DFT results

transition state of the gas-phase reaction Si(CH3)2(N(CH3)2)2 + Si(OH)(CH3)(OSiH3)2 → Si(CH3)(OSiH3)2(OSi(CH3)2(N(CH3)2)) + HN(CH3)2, singlet path; second reactant: a molecular model of a silanol beside a methyl; surface modeled: a low-k organosilicate
functional: ωB97X-D3(BJ)
r_Si–N (breaking bond): 1.92 Å
Mayer bond index of the breaking Si···N bond: 0.72
r_H–O (breaking bond): 1.65 Å
Mayer bond index of the breaking H···O bond: 0.12
r_Si–O (forming bond): 2.30 Å
Mayer bond order of the forming Si-O bond: 0.29

charge-compensated Al/Si co-doped polar orthorhombic HfO2 (Pca2_1) with Al on 12.5% and Si on 6.25% of cation sites and vacancies on 3.12% of O sites, 0 GPa, Hf26Al4Si2O62 quasirandom supercell, single configuration
functional: DFT-LDA
remark: not checked against measurements
lattice constant a: 5.174 Å
b: 4.940 Å
c-axis lattice parameter: 4.964 Å

amorphous In-Zn oxide (In:Zn = 1:1), In atom (bonded to 5 O and 1 H; to 6 O without the defect; 2.20 Å from the defect) at an O vacancy holding one H (charge +1; as H on metal; the missing O was bonded to 2 In and 1 Zn; nearest metals In at 2.0 Å, Zn at 2.1 Å, In at 2.2 Å, In at 3.1 Å and Zn at 3.7 Å)
functional: HSE06 on r2SCAN geometries
remark: such values missed their lab check, which had only other elements; a learned potential made the glass
nuclear quadrupole interaction constant C_Q(¹¹⁵In): 257 MHz

Ni(TMEDA)Cl2* conversion to Ni(TMEDA)Cl* by reaction with AlI2* (by-product AlClI2*) on the Al/Ni-terminated NiAl(110) slab, tmeda: tetramethylethylenediamine
functional: harmonic transition-state theory on optB88-vdW//rev-vdW-DF2
remark: the same calculation in rev-vdW-DF2 missed its lab check on barriers; a pose with a barely broken bond is lower; further bonds break past the saddle
log10(k_rev/s⁻¹) at 300 °C, per site at unit coverages: 3.0

[WO2(C6H4NO2)(OH)(H2O)]⁰(aq), distorted octahedral, singlet, ligand bound by 1 carboxyl O and 1 ring N; ligand, in any protonation state: picolinate
functional: B3LYP-D4/C-PCM with no outer waters
highest ν_harm: 3816 cm^-1

β-ZrF4 (100) facet, reaction Zr* + F* + Si(CH3)3(OCH3)(g) → Zr(OCH3)* + SiF(CH3)3(g) at a top Zr atom (originally bonded to 6 F), 1.54 nm² supercell
functional: ωB97M-V//r2SCAN+rVV10
remark: not checked against measurements
reaction energy of ligand uptake: -0.58 eV

corundum (Al2O3), substitutional Os impurity at the Al site, spin magnetic moments of 2 and 3 μB in charge states +3 and +2, respectively
functional: DD-r2SCAN
ε(3+/2+) − Ev: 0.72 eV
Ec − ε(3+/2+): 9.43 eV

hydrolytic Si–N scission by H3O⁺(aq) in SiH(NH2)2-NHSiH3 (H-rich nitride/polysilazane cluster model), 3 additional explicit water molecules, 1 M etchant, associative pathway, not the lowest path found
functional: ωB97M-V/C-PCM//B3LYP-D4
remark: this method missed its lab check; ωB97M-V's Si-N barriers are far below those from measured etch rates
ΔG‡ at 25 °C (maximum rise in G from the reactants or any prior minimum): 90.8 kJ mol⁻¹